Calculated properties

a-InGaZnO4 obtained at a quenching rate of 3 K ps⁻¹, O atom (bonded to 1 In, 1 Ga and 2 Zn at 1.83 to 2.13 Å), defect-free, quenched sample 5
functional: r2SCAN
remark: such values missed their lab check; a learned potential made the glass; the sign means little, as η is near 1
¹⁷O quadrupole coupling constant (C_Q): 2.45 MHz
ηQ: 0.94